formula  system  theory  remark  result
penetration of atomic nitrogen into the aluminum-terminated (100) surface of RuAl  N coverage 5.6 nm⁻² (4 per cell), least strongly bound atom, lowest-energy adsorption site → lowest-energy subsurface site (depth ≤ 2.15 Å), others stay on the surface  r2SCAN+rVV10 on rescaled rev-vdW-DF2 geometries  not checked against measurements; the saddle leads to a state with another adatom moved  ZPE-uncorrected overall barrier 1.87 eV
single Fe atom adsorbed at the B step edge (triangular microfacet) of Ru(0001)  -  GGA-PBEsol  the same calculation in r2SCAN+rVV10 missed its lab check on barriers  activation energy for adatom hopping on the upper terrace 0.304 eV; migration barrier along the step bottom, by hopping 0.528 eV; step-edge crossing barrier for a downward hop, referenced to the adatom at the upper edge 0.708 eV; ΔEES for the hopping mechanism, ETS(descent) − ETS(terrace) 0.555 eV; exchange barrier for interlayer transport down the step, measured from the upper-edge site 0.821 eV; Ehrlich-Schwoebel (ES) barrier, exchange mechanism, as descent saddle minus terrace saddle 0.668 eV